Crystal & Space group & Method & Reflectance at 450 nm [%] & Reflectance at 550 nm [%] & Reflectance at 633 nm [%] & Reflectance at 650 nm [%] \\
\hline
SrNiIrAs2 & I-4m2 & r²SCAN & 35 & 37 & 48 & 49 \\
Ti$_{2}$MnIr$_{2}$ZnAl$_{2}$ & P$\bar{4}$m2, tetragonal & r²SCAN & 57 & 54 & 51 & 51 \\
HfNbGa$_{6}$ intermetallic & P4/mmm, tetragonal & r²SCAN & 59 & 54 & 52 & 52 \\
titanium sulfide TiS & I4$_{1}$md, tetragonal & r²SCAN & 39 & 44 & 50 & 51 \\
Hf3Ni2Cu & Cmmm & r²SCAN & 45 & 43 & 47 & 49 \\
calcium gallium germanide CaGaGe & C2/m, monoclinic & r²SCAN & 55 & 54 & 52 & 52 \\
Zr2FeZn3 & R-3m & r²SCAN & 47 & 53 & 59 & 60 \\
AgIn$_{4}$ intermetallic & I4/m, tetragonal & r²SCAN & 88 & 88 & 88 & 88 \\
MgNb$_{4}$Ru$_{5}$ intermetallic & P4/mmm, tetragonal & r²SCAN & 61 & 59 & 54 & 53 \\
Ba$_{2}$Au$_{3}$Al intermetallic & Pmm2, orthorhombic & r²SCAN & 44 & 47 & 50 & 52 \\
Fe$_{3}$Co intermetallic & P4/nmm, tetragonal & r²SCAN & 51 & 53 & 54 & 55 \\
Fe$_{4}$Rh intermetallic & I4/m, tetragonal & r²SCAN & 53 & 55 & 58 & 58 \\
C18H12AuS12 & P-1 & r²SCAN+rVV10 & 22 & 16 & 13 & 13 \\
MgPdPtGa intermetallic & F$\bar{4}$3m, cubic & r²SCAN & 32 & 55 & 70 & 72 \\
NbW$_{2}$ intermetallic & I4/mmm, tetragonal & r²SCAN & 53 & 55 & 59 & 59 \\
Ti$_{3}$AuAl$_{2}$ intermetallic & P4/mmm, tetragonal & r²SCAN & 51 & 51 & 51 & 51 \\